DFT results

- the gas-phase dissociative electron attachment e⁻ + Ni(CO)3(CNMe) → Ni(CO)3 + CNMe⁻ (as loosely held pieces), CNMe: methyl isocyanide: B2GP-PLYP-D3(BJ)//ωB97X-D3(BJ) (remark: not checked against measurements) minimum energy thermochemically required for the reaction at 0 K 2.04 eV
- wurtzite GaN with Zn on 12.5% of the cation sites and Si on 12.5% of the cation sites, stress-free, one quasi-random Ga36Zn6Si6N48 cell: r²SCAN (remark: not checked against measurements) electromechanical coupling factor kt² 1.1 %
- gas-phase oxidative addition Ir(MeCp) + CH4 → IrH(MeCp)(CH3): CCSD(T)//ωB97X-D3(BJ) (remark: the same calculation in ωB97M-V missed its lab check on transition metals' reaction enthalpies; strong spin-orbit coupling is left out) enthalpy change of the reaction at 298 K -233.1 kJ mol⁻¹
- gas-phase reaction Ru(CH2CHCH2)2(cod) → RuH(CH2CHCH2)(cod) + CH2CCH2, cod: 1,5-cyclooctadiene: optB88-vdW//PBE0-D3(BJ) (remark: not checked against measurements) reaction enthalpy ΔrH at T = 298 K 215.0 kJ mol⁻¹
- W on Zr's site in a stack of orthorhombic Hf0.5Zr0.5O2 between W(001) electrodes with 6.0 more O per nm², 2.6 Å from the electrode's outer plane at interface 1, at a site bonded to 7 O, 7.5×10¹³ per cm²: HSE (remark: one site in one model; only its sign was checked against measurements) ΔΦe, positive for increasing effective work function -0.03 eV
- bare C54-TiSi2(001), reaction [C4H7O]* + Ru(tmm)(CO)3 → [C4H7O]Ru(tmm)(CO)2* + CO (Ru(tmm)(CO)3 = tricarbonyl(trimethylenemethane)ruthenium) at a full inhibitor layer of butanal (bound by butanal → C4H7O* + H*; 3.8 per nm²), 1.57 nm² cell, gas at 10 Pa: transition-state theory on r2SCAN+rVV10 (remark: not checked against measurements; from a constrained structure, not a true saddle; the constraint may raise the top; the slab has a lower form; with estimated vibrations) Arrhenius activation energy referenced to the adsorbed state at 250 °C 2.36 eV, log10 of the first-order pre-exponential factor for reaction of the adsorbed species in s⁻¹ at 250 °C 11.4, log10(k/s⁻¹) from the adsorbed state at 250 °C -11.3, log10(k_rev/s⁻¹) at 250 °C -3.4, lg of the reactive collision probability at the surface at 250 °C -23.6
- N dangling bond (backed by three Ga) near the interface of Al2SiO5 on GaN(0001), distance from interface 2 1.3 Å, within GaN, (000-1) N-face in contact with Al2SiO5: r²SCAN (remark: one site in one model; shallow levels aren't counted) stable charge state q at EF = EV (GaN) 0.00 e, equilibrium charge state with EF at the conduction band edge of GaN -1 e
- NH3 adsorbate on a bare diamond(100) slab, symmetric (2×1) dimer reconstruction, 0.99 intact molecules per nm²: RPA@PBEsol//r2SCAN+rVV10 (remark: this method missed its lab check) ΔE_ads (negative means binding) -0.42 eV
- Al(C2H5)2Cp adsorbed on Al-terminated θ-CuAl2(001): optB88-vdW//rev-vdW-DF2 (remark: the same calculation in rev-vdW-DF2 missed its lab check) formation energy (against Al(C2H5)2Cp(g)) -1.15 eV, ΔEf (vs. Al(s), CH4(g), H2(g)) 7.27 eV
- one Cu atom on freestanding single-layer h-BN with an isolated N monovacancy: rev-vdW-DF2 on r2SCAN+rVV10 geometries (remark: not checked against measurements; leaving the opening costs more) penetration barrier from above, relative to the landing site 2.45 eV, through-sheet diffusion barrier from below, starting at the landing site 2.45 eV
- a-InGaZnO4 (cooling rate 270 K/ps), O atom (bonded to 1 In and 2 Ga; 2.56 Å from the defect) at an O vacancy holding two H (charge 0; as two H on metals; the missing O was bonded to 1 In, 1 Ga and 2 Zn; nearest metals Ga at 1.8 Å, Zn at 2.0 Å, In at 2.2 Å, Zn at 2.3 Å and In at 3.6 Å): r²SCAN (remark: not checked against measurements; a learned potential made the glass; with the core hole its sign may differ) initial-state contribution to the O 1s binding energy shift from the average over O atoms in the defect-free film 0.53 eV, initial-state O 1s core-level shift (CLS) from the same atom's binding energy in the pristine structure -0.08 eV
- process H2O + Si(OH)3(NHSiH3) → SiH3(NH2) + Si(OH)4 in the aqueous phase, un-ionized molecules at 1 M in pure water, without explicit solvation: ωB97M-V/SMD//B3LYP-D4 (remark: checked against only a few measurements) G(products) − G(reactants) at 25 °C -37.4 kJ mol⁻¹, electronic reaction energy -22.4 kJ mol⁻¹